Simulation summary

| formula | case | method | remark | result |
|---|---|---|---|---|
| gaseous TiCl(OH)3 | name: chlorotrihydroxotitanium | CCSD(T)//ωB97X-D3(BJ) | not checked against measurements | vertical ionization energy 11.07 eV; adiabatic ionization energy 10.59 eV; vertical electron affinity 0.04 eV; adiabatic electron affinity 1.07 eV |
| clean Ru(0001) | Mo atom (in Cl3Mo; bonded to 3 Cl, and to 3 Ru of the surface) of the adsorbed product of the step MoCl4* → MoCl3* + Cl* (earlier: MoCl5 dissociates at its bond to Cl), adsorbate coverage of 0.99 per nm² | PBEsol ΔSCF on r²SCAN+rVV10 geometries | its lab check passed, but had no case like this; its calibration, in a metal, may not carry over; the product may have lower forms; less sure for a transition metal in a compound | core-level Mo 3d5/2 binding energy (from the Fermi level, calibrated to one measured line) 228.18 eV |
| C2H5(a) → C2H4(a) + H(a) on the Si-terminated (112) face of the tetragonal polymorph of MoSi2 | - | RPBE//rev-vdW-DF2 | not checked against measurements | reaction energy (each species adsorbed separately) 0.48 eV |
| amorphous-phase InGaZnO4 | In atom (bonded to 6 O; to 5 O without the defect; 2.60 Å from the defect) at interstitial H (charge +1; as a hydroxyl; nearest metals In at 2.6 Å, In at 2.6 Å, In at 2.8 Å, Ga at 3.3 Å and In at 3.3 Å) | HSE06 on r²SCAN geometries | such values missed their lab check, which had only other elements; a learned potential made the glass | quadrupole coupling C_Q of ¹¹⁵In 83 MHz |
| excess fluorine atom in a-Ru50Ta50 | avg. over cells, w/o ZPE | r²SCAN | not checked against measurements; a saddle's energy may be too low, if the glass itself settled; for H in metallic glasses such barriers are mostly above the measured ones; a learned potential made the glass | activation energy of permeation (per atom, from F2 gas) -0.44 eV; activation energy of diffusion 1.77 eV |
| single gas-phase pair of neutral Al and W atoms | lowest state found, impact parameter b = 0, vs. E_cm | scalar-relativistic CCSD(T) | not checked against measurements | distance of closest approach (at 300 eV) 0.784 Å |
| a-In–Ga–Zn–O with cation ratio In:Ga:Zn = 2:1:1 | Ga atom (bonded to 4 O; 3.39 Å from the defect) at an O vacancy (charge 0; the missing O was bonded to 2 In and 1 Ga; nearest metals In at 1.6 Å, In at 1.8 Å, In at 2.7 Å, Ga at 2.8 Å and Ga at 3.4 Å) | HSE06 on r²SCAN geometries | such values missed their lab check; a learned potential made the glass | quadrupole coupling C_Q of ⁷¹Ga 25.7 MHz |
| dissociation of adsorbed Al(CH3CH(CH2)CH3)Br into adsorbed AlBr and CH3CH(CH2)CH3 on Al-terminated Al3Ta(110) | - | harmonic transition-state theory on rev-vdW-DF2 | this method missed its lab check on barriers | log10 of the forward rate constant in s⁻¹ (200 °C) 0.8; log10 of the forward rate constant in s⁻¹ (300 °C) 2.8; log10 of the forward rate constant in s⁻¹ (400 °C) 4.2 |